First-principles data

RhSn2 (Cmce) by r²SCAN -> magnetic moment 0.00 μB/atom